[r2SCAN] CNNbTa in #156: density of states within about 0.2 eV of the Fermi level = 0.495 states/eV per atom, mean Fermi velocity = 3.881 10⁵ m/s
[r²SCAN-L] CrMnV₃ in #63, (001) surface, 6.1 Å thick film: density of states within about 0.2 eV of the Fermi level = 1.171 states/eV per atom
[HSE06] LaNiP₂Rh in #129, (100) surface, 10.2 Å thick film: density of states within about 0.2 eV of the Fermi level = 0.263 states/eV per atom
[HISS] Al₂NiSc, slab cut parallel to the (001) plane, thickness ~13 Å, Zn replacing the outermost Al atoms (remark: doubtful: the average over energy may be far from the value at the Fermi level itself, and can even change the other way): density of states within about 0.2 eV of the Fermi level = 0.426 states/eV per atom
[rMS-RPBEl] GaO₂V in #166: density of states within about 0.2 eV of the Fermi level = 0.651 states/eV per atom, mean Fermi velocity = 2.951 10⁵ m/s
[MS-B86bl] BaGa2Al4, (110) film, about 9 Å thick (on the ordered crystal's own axes), with Si for the outermost Ga (remark: doubtful): density of states within about 0.2 eV of the Fermi level = 0.240 states/eV per atom
[r²SCAN+SOC] Ge₂IrLaMg in #119: density of states within about 0.2 eV of the Fermi level = 0.458 states/eV per atom
[HSE06] NbO₄Sr₂ in #139, (100) surface, 4.0 Å thick film: density of states within about 0.2 eV of the Fermi level = 0.401 states/eV per atom
[BLYP] B₃V in #12, (001) surface, 5.5 Å thick film: density of states within about 0.2 eV of the Fermi level = 0.180 states/eV per atom
[PBEsol] Ba₂PtSi in #160, (11-20) surface, 8.6 Å thick film: density of states within about 0.2 eV of the Fermi level = 1.080 states/eV per atom
[HSE06] Sn₂V in #140: density of states within about 0.2 eV of the Fermi level = 0.503 states/eV per atom
[HSE06] Al₃BaZn in #119, (100) surface, 13.4 Å thick film (remark: doubtful: the k-mesh, or the interpolation on it, may be too coarse): density of states within about 0.2 eV of the Fermi level = 0.380 states/eV per atom
[PBEsol] MoPtTi₃ in #63, (110) surface, 8.5 Å thick film: density of states within about 0.2 eV of the Fermi level = 0.960 states/eV per atom
[HISS] CS₅Y₅ in #12, (010) surface, 8.1 Å thick film: density of states within about 0.2 eV of the Fermi level = 0.280 states/eV per atom
[HSE06] Ag₃Mg₄ in #139, (100) surface, 8.3 Å thick film: density of states within about 0.2 eV of the Fermi level = 0.297 states/eV per atom
[r2SCAN] CoGe₂Hf₃ in #62, (001) surface, 10.3 Å thick film: density of states within about 0.2 eV of the Fermi level = 0.652 states/eV per atom
[r²SCAN+rVV10] Al₈Cr in #139, (001) surface, 7.8 Å thick film: density of states within about 0.2 eV of the Fermi level = 0.439 states/eV per atom, largest spin moment on one atom = 3.768 μB
[HSE06] Ru₄ScSn₃ in #139: density of states within about 0.2 eV of the Fermi level = 0.148 states/eV per atom
[r2SCAN] AuPt₂Sr₆ in #162, (11-20) surface, 11.1 Å thick film (remark: doubtful): density of states within about 0.2 eV of the Fermi level = 0.504 states/eV per atom
[PBEsol] CoGeHf in #62, (100) surface, 16.0 Å thick film: density of states within about 0.2 eV of the Fermi level = 0.737 states/eV per atom
[N12] AlHf₆Mo in #139: density of states within about 0.2 eV of the Fermi level = 0.848 states/eV per atom
[PBEsol] Ti2Pt3Cu3 in R32: density of states within about 0.2 eV of the Fermi level = 0.425 states/eV per atom, shear modulus (Hill average) = 61.75 GPa, Young's modulus (Hill average) = 166.7 GPa, elastic constant C11 = 256.9 GPa, elastic constant C12 = 122.3 GPa, elastic constant C13 = 153.3 GPa
[r²SCAN+SOC] BaLa₂Pt in #166, (11-20) surface, 8.4 Å thick film: density of states within about 0.2 eV of the Fermi level = 1.666 states/eV per atom
[N12] PoTi in #194, (10-10) surface, 12.9 Å thick film: density of states within about 0.2 eV of the Fermi level = 1.152 states/eV per atom